Computed values

- CsRhSe2 (cesium rhodium selenide) in R3m, (11-20)-oriented surface, 5.8 Å film: r2SCAN electron affinity 3.00 eV
- IrInO4 (iridium indium oxide) in I41md, (110)-oriented surface, 9.3 Å film: TM electron affinity 6.08 eV